Calculated properties

formula, symmetry, system, method, remark, result
rutile germanium dioxide, -, "Zn at the Ge position (Zn_Ge), lowest-energy structure taken separately for each charge", HSEsol, not checked against measurements, transition level above valence band (-1/-2) 1.06 eV; pressure coefficient of the transition level's height above the valence band (-1/-2) 15 meV/GPa; pressure coefficient of the transition level's depth below the conduction band (-1/-2) 37 meV/GPa
zincblende cadmium sulfide, -, Sb at the S position (Sb_S), DD-RSH-CAM, this method missed its lab check, transition level above valence band (+3/+1) 0.82 eV; transition level below conduction band (+3/+1) 1.86 eV; transition level above valence band (+1/0) 1.20 eV; transition level below conduction band (+1/0) 1.48 eV; transition level above valence band (0/-1) 1.66 eV; transition level below conduction band (0/-1) 1.02 eV
added Sc atom in a-Si3N4, -, averaged over the lowest-energy site in each cell, r2SCAN+rVV10 on r2SCAN geometries, not checked against measurements; a learned potential made the glass; the guest binds to a flaw of the glass in some cells, transition level above valence band (+3/+1) 0.91 eV
Al7BN8, Cm, "Zn on Al's site, an ordered alloy, on the 4b site with 4 N neighbours at a mean 1.90 Å", HSE06, the host's gap may be too narrow; not checked against measurements, transition level above valence band (+2/-1) 1.18 eV; transition level below conduction band (+2/-1) 3.88 eV
calcium fluoride, Fm-3m, B interstitial (B_i), DD-RSH-CAM, a lower state may be missing; the host's gap may be too wide; this method missed its lab check, transition level above valence band (+3/+1) 8.82 eV; transition level below conduction band (+3/+1) 4.52 eV; transition level above valence band (+1/0) 9.51 eV; transition level below conduction band (+1/0) 3.83 eV; transition level above valence band (0/-1) 10.00 eV; transition level below conduction band (0/-1) 3.34 eV
tetragonal perovskite barium titanate, -, "Si at the O position (Si_O), substitutional site 1b, coordination number 2 with Ti ligands, mean bond length at the site 2.05 Å", r2SCAN with HSE06 band edges + a hydrogenic model with r2SCAN's band mass, the perfect host is probably unstable at 0 K; the host's gap is unsure, transition level above valence band (+2/+1) 3.30 eV; transition level below conduction band (+2/+1) 0.00 eV; transition level above valence band (+1/0) 3.31 eV; transition level below conduction band (+1/0) 0.00 eV
bixbyite In2O3, Ia-3, "Mo on In's site, on the In site with 6 O neighbours at a mean 2.19 Å, net spin 1 μB at charge +2 and 2 μB at charge +1, in a metastable form at charge +2", r²SCAN, this method missed its lab check, transition level above valence band (+2/+1) 1.58 eV; transition level below conduction band (+2/+1) 0.09 eV
Ti adatom on free-standing monolayer InSe, -, -, r2SCAN+rVV10 + SOC, such values missed their lab check, transition level above valence band (0/-1) 2.12 eV; transition level below conduction band (0/-1) -0.07 eV; transition level relative to the vacuum level (0/-1) -4.12 eV
rhombohedral lanthanum aluminate, R-3c, "aluminum–oxygen divacancy (V_Al–V_O), lowest-energy structure taken separately for each charge", DD-r2SCAN, not checked against measurements, transition level above valence band (-2/-3) 5.28 eV
Pt_Mo point defect in suspended monolayer 2H-MoTe2, -, -, rev-vdW-DF2, its spin or shape changed in this method; such values missed their lab check, transition level above valence band (0/-1) 0.72 eV; transition level below conduction band (0/-1) 0.39 eV; transition level relative to the vacuum level (0/-1) -4.36 eV; transition level above valence band (-1/-2) 1.35 eV; transition level below conduction band (-1/-2) -0.24 eV; transition level relative to the vacuum level (-1/-2) -3.73 eV
vanadium on W's site beside O on Se's site in free-standing monolayer 2H-WSe2, -, -, r2SCAN+rVV10 + SOC, such values missed their lab check, transition level above valence band (0/-1) 0.38 eV; transition level below conduction band (0/-1) 1.03 eV; transition level relative to the vacuum level (0/-1) -4.71 eV
corundum (alumina), -, F interstitial (F_i), DD-RSH-CAM, a lower state may be missing; the host's gap may be too wide; this method missed its lab check, transition level above valence band (+2/+1) 2.31 eV; transition level below conduction band (+2/+1) 7.67 eV; transition level above valence band (+1/-1) 4.07 eV; transition level below conduction band (+1/-1) 5.91 eV
YAG (YAG), -, Mg at the Y position (Mg_Y), DD-RSH-CAM, a charge may not be stable; the carriers may be the host's own; the host's gap may be too wide; this method missed its lab check, transition level above valence band (+2/+1) 1.52 eV; transition level below conduction band (+2/+1) 6.57 eV
As2Se3, C2/m, interstitial Al, DD-RSH-CAM, a lower state may be missing; a charge may not be stable; this method missed its lab check, transition level above valence band (+3/+1) 0.20 eV; transition level below conduction band (+3/+1) 0.74 eV
HZO, P2_1, "Au at the Zr position (Au_Zr), atomically ordered alloy", DD-RSH-CAM, "spin-orbit coupling matters here, and is left out; less sure for a partly filled d or f shell", transition level above valence band (+1/0) 1.74 eV; transition level below conduction band (+1/0) 5.00 eV; transition level above valence band (0/-1) 2.12 eV; transition level below conduction band (0/-1) 4.62 eV; transition level above valence band (-1/-2) 3.33 eV; transition level below conduction band (-1/-2) 3.41 eV
zinc oxide, -, Mo interstitial (Mo_i), r2SCAN with HSE06 band edges, a lower state may be missing; less sure for a partly filled d or f shell; an unsure finite-size correction; the host's gap may be too narrow, transition level above valence band (+3/+2) 2.37 eV; transition level below conduction band (+3/+2) 0.17 eV
substitutional N at the O site in low-density amorphous InGaZnO4 (ρ = 4.75 g/cm³), -, "former O site (originally 2 × Ga at 1.84/2.02 Å, 1 × In at 2.25 Å, 1 × Zn at 2.35 Å)", HSE06, "a learned potential made the glass; not checked against measurements, and a related check on crystals missed; one site in one model", transition level above valence band (+1/-1) 1.65 eV
wurtzite AlN, P63mc, interstitial Co, HSE06, a lower state may be missing; less sure for a partly filled d or f shell; a charge may not be stable; the host's gap may be too narrow; this method missed its lab check, transition level above valence band (+3/+2) 0.04 eV; transition level below conduction band (+3/+2) 5.56 eV
m-hafnium oxide, -, "C–Li complex (C_O–Li_i), lowest-energy structure taken separately for each charge", r²SCAN, not checked against measurements, transition level above valence band (+1/0) 1.70 eV; pressure coefficient of the transition level's height above the valence band (+1/0) -13 meV/GPa; pressure coefficient of the transition level's depth below the conduction band (+1/0) 19 meV/GPa
silicon, -, "As interstitial (As_i), lowest-energy structure taken separately for each charge", DD-r2SCAN, -, transition level above valence band (+1/0) 0.32 eV; pressure coefficient of the transition level's height above the valence band (+1/0) -22 meV/GPa; pressure coefficient of the transition level's depth below the conduction band (+1/0) 5 meV/GPa
zinc telluride, -, Y at the Zn position (Y_Zn), r2SCAN+rVV10 with HSE06 band edges, "the carriers may be the host's own; spin-orbit coupling matters here, and is left out; less sure for a partly filled d or f shell; this method missed its lab check", transition level above valence band (+1/-1) 2.06 eV; transition level below conduction band (+1/-1) 0.27 eV
4H-silicon carbide, -, "Ta at the Si position (Ta_Si), at a cubic (k) Si lattice site, total spin moment 0 μB in the +1 charge state and 1 μB in the 0 charge state", HSE06, -, transition level above valence band (+1/0) 2.51 eV; transition level below conduction band (+1/0) 0.63 eV
nitrogen-on-oxygen substitutional defect in amorphous indium-gallium-zinc oxide (In:Ga:Zn molar ratio of 1:4:1), -, "O site, d(Ga–O) = 1.81, 1.93, 1.94 Å in the defect-free cell", r²SCAN, "a learned potential made the glass; not checked against measurements, and a related check on crystals missed; one site in one model; includes a lasting rearrangement of the glass", transition level above valence band (+1/-1) 0.92 eV
added Cu atom in a-As2Se3, -, averaged over the lowest-energy site in each cell, r2SCAN+rVV10 on r2SCAN geometries, not checked against measurements; a learned potential made the glass; the guest binds to a flaw of the glass in some cells, transition level above valence band (+1/-1) 0.65 eV